Computed values

hexagonal AuRhO2 [#194]
functional: DFT-LDA
elastic constant C33: 415.7 GPa
elastic constant C44: 25.27 GPa
Poisson's ratio (Hill average): 0.397
longitudinal speed of sound in a polycrystal: 4.944 km/s
transverse speed of sound in a polycrystal: 2.042 km/s
elastic Debye temperature: 298.9 K

tetragonal AgMn2InTe4 [#121], +0.75% equibiaxial strain in (001)
functional: DFT-LDA
theoretical band gap: 1.03 eV

rhombohedral zinc hexafluorosilicate (ZnSiF6) [#148]
functional: HLE16
theoretical band gap: 8.21 eV

rhombohedral HgZrF6 [#148]
functional: GGA-PBEsol
remark: doubtful
electron effective mass: 0.83 electron masses

tetragonal AgGa4AlTe8 [#111]
functional: r²SCAN
lowest optical phonon at the zone centre (negative if imaginary): 34.72 cm⁻¹

orthorhombic BeCd3Se2Te2 [#25]
functional: GGA-PBEsol
remark: without LO-TO splitting
highest zone-center phonon: 436 cm⁻¹

HfSnS4 [C2/c]
functional: r2SCAN+rVV10
volume: 23.0 Å³ per atom

monoclinic Sr4Br3Cl5 [#6]
functional: r²SCAN
formation energy: -2.72 eV per atom

tetragonal Co2NiPt2Cu [#139]
functional: PET-OMat-S (machine-learned potential)
transverse speed of sound in a polycrystal: 2.498 km/s
elastic Debye temperature: 355.0 K

orthorhombic scandium vanadate (ScVO4) [#63]
functional: TPSS
remark: doubtful: it includes the strain energy of another functional's geometry
formation energy: -2.85 eV per atom

monoclinic Li2ZrSe3 [#12]
functional: r²SCAN
mean electronic relative permittivity: 7.712
long-wavelength refractive index (mean over directions): 2.777

orthorhombic Zr2Fe2Al [#71], -3% [100] uniaxial strain
functional: r²SCAN
lattice constant a: 3.957 Å
lattice constant b: 5.193 Å
lattice constant c: 7.779 Å
density: 6.672 g/cm³
mean distance to the nearest neighbour: 2.439 Å
shortest distance from Al to its first shell of neighbours: 2.506 Å

tetragonal TiPd4 [#87]
functional: r²SCAN
theoretical band gap: 0.00 eV

trigonal TaV2W3C3 [#156]
functional: AM05
density of states within about 0.2 eV of the Fermi level: 0.402 states/eV per atom

cubic KBaHgSb [#216]
functional: GGA-PBEsol
bulk modulus: 26 GPa

Zn8Al [I4/mmm]
functional: r²SCAN
remark: without LO-TO splitting
highest zone-center phonon: 237 cm⁻¹